Calculated properties

With r2SCAN meta-GGA, we obtain for Ca4Lu2O7 (R-3m) an average volume per atom of 13.5 A^3/atom.
With r2SCAN meta-GGA, we obtain for Ba₃YPd₄ (No. 11) an average volume per atom of 28.5 A^3/atom.